Formula & Symmetry & Case & Theory & Remark & Result \\
\hline
SrMgMn(PO4)2 & P-1 & (01-1) surface & r2SCAN+U & - & ionization potential 6.17 eV \\
Ag2ZrTeO6 & R-3, No. 148 & element: Zr & r2SCAN, harmonic & - & softest optical mode frequency at the Γ point (r2SCAN, negative for an unstable mode) 74 cm-1; highest Γ-point phonon frequency without LO-TO splitting (r2SCAN) 820 cm-1; DFT (r2SCAN) frequency of the lowest-lying period-doubling lattice mode (imaginary taken as negative) 66 cm-1; softest unstable phonon frequency calculated with the r2SCAN functional (negative, or 0 if there is none) 0 cm-1; ω_max (r2SCAN) 820 cm-1; phonon DOS centroid (r2SCAN) 313 cm-1 \\
W2N & I41/amd, No. 141 & - & rev-vdW-DF2 & - & volume 12.1 Å³/atom \\
BaCaBr4 & P2/c & - & a model fitted to full electron-phonon transport (PBEsol, on bands fitted to HSE06's, with spin-orbit coupling) & - & optimal orientation-averaged p-type S²σ from a model fitted to full e-ph matrix elements 0.8 μW/(cm K²) \\
Sc2TiO5 & Cmc21 & gap: HSE06, wavelength: 589, thickness: 500 & r2SCAN with independent particles and HSE06's gap, where absorption reaches 1 per μm & by direct transitions alone, 0.06 eV above the indirect gap & photon energy at which the absorption coefficient reaches 1 μm⁻¹ 5.10 eV \\
W2Mn3Si & P63/mmc, No. 194 & - & r2SCAN, from the optical spectrum & - & Drude plasma frequency 1.97 eV \\
Li4Hg3Pb & P4/mmm, No. 123 & - & r2SCAN+rVV10 & - & bulk modulus B 39 GPa \\
Li5NbO5 & C2/m, No. 12 & - & r2SCAN with the gap of HSE06, with independent particles & - & largest principal refractive index in the long-wavelength limit 1.90; single-oscillator energy E_0 8.8 eV \\
SrCaPb & Pnma, No. 62 & - & DFT-r2SCAN & - & maximum directional lattice thermal conductivity at 300 K from the Boltzmann transport equation with r2SCAN 1.54 W/m-K \\
Tb4RuTe & Pnma & - & DFT-r2SCAN & - & volume 26.4 Å³/atom \\
delafossite CuGaO2 & R-3m & - & r2SCANh & - & ΔH_f -1.54 eV per atom \\
AgMgGaSe3 & Cm, No. 8 & - & a photodiode's simulation (drift-diffusion, with HSE06's gap and carriers and r2SCAN+rVV10's spectrum) & for evenly absorbed light, since the calculation absorbs none & PD bandwidth 3.35 GHz; J_sat 340.3 A/cm² \\